Simulation summary

According to HSE, the (001) surface of W3GaAl3Ge2 (space group C2) (13.3 Å film) (remark: doubtful: it includes the strain energy of another functional's geometry) has a surface energy of 2.12 J/m².
According to HSE, an In4N3As(11-20) slab (space group P3m1, trigonal) (7.3 Å film) has a theoretical smallest direct gap of 0.709 eV.
According to r²SCAN, a substitutional As impurity at the Te site (As_Te) (site 3 of 4) in MgCd5Se2Te4 (space group P3m1, trigonal) (1 in 12) has a lattice constant a of 4.488 Å, a lattice constant c of 22.23 Å, a mean distance from the doped site to its 4 nearest neighbours of 2.545 Å and a change in volume per atom of -1.488 %.
According to revTPSS, PbSnO3 (space group C2/m) has a median energy of the optical transitions of 6.110 eV.
According to GGA-PBEsol, the (010) surface of Ni3Te2Se4 (space group C2/m) (5.5 Å film) has a surface energy of 0.70 J/m².
At the LDA level, a substitutional Zr impurity at the Hf site (Zr_Hf) in Hf2MoPt (space group Fm-3m, cubic) (25% Zr) shows a density of states within about 0.4 eV of the Fermi level of 0.469 states/eV per atom.
According to LDA, a substitutional Mg impurity at the In site (Mg_In) in Bi2Te3-type In2Te3 (1 in 14) (remark: doubtful: it includes the strain energy of another functional's geometry) has a substitution energy of -0.57 eV.
At the GGA-PBEsol level, a neutral C vacancy in LiCO2 (space group P21/c) (32-atom cell) shows a mean outward shift of the defect site's first shell of neighbours of -0.638 Å and a largest shift of a host atom of 1.315 Å.
At the GFN1-xTB (tight binding) level, Ge6Si5C3 (space group Cm) shows a density of states within about 0.4 eV of the Fermi level of 0.070 states/eV per atom.
According to GGA-PBEsol, IrRhNi2Al4 (space group R-3m, rhombohedral) (remark: without LO-TO splitting) has a highest zone-center phonon frequency of 342 cm⁻¹.
According to r2SCAN+rVV10, a substitutional Cu impurity at the Cr site (Cu_Cr) in L12-ordered CrPt3 (1 in 8) (remark: doubtful) has a substitution energy of 0.77 eV.
At the HSE level, a C14 Nb2Ni3Si(10-10) slab (12.5 Å film) shows a density of states within about 0.2 eV of the Fermi level of 0.817 states/eV per atom.